Calculated properties

Crystal & System & Method & Remark & Wall energy [mJ/m²] & Barrier for the whole wall to move one step (with oxygen staying in its cation tetrahedron) [mJ/m²] \\
\hline
180° domain wall on the (010) plane of Pca2_1 ZrO₂ & with the tetragonal pattern reversed and the polar layers shifted by half a cell, strained across the polar axis by +3% along a and 0% along b & HSE06 on r²SCAN+rVV10 geometries & not checked against measurements & 284.9 & 225.5 \\